Computed values

1. NbV2Mo3 (C2/m): LDA volume 14.6 Å³ per atom
2. BaMgSO (Cmcm): HSE06 hole mass (harmonic mean over directions) 0.791 m_e
3. AgBTe2 (C2/m): PET-MAD-S 1.6 (machine-learned potential) bulk modulus 35 GPa
4. MgZnSe2 (Pmc21): r2SCAN energy of formation -1.14 eV per atom
5. ordered TaW0.5Mo0.5P2 (P-6m2): rSCAN (remark: doubtful: it includes the strain energy of another functional's geometry) energy of formation -0.80 eV per atom
6. HfZr2CN2 (Imm2): PBEsol bulk modulus 263 GPa
7. BaTlS6I (P-6m2): r2SCAN (remark: without LO-TO splitting) top optical phonon 643 cm⁻¹
8. Hf2Si (I4/mcm), +1% uniaxial strain along [110]: HSE06 (remark: without LO-TO splitting) top optical phonon 346 cm⁻¹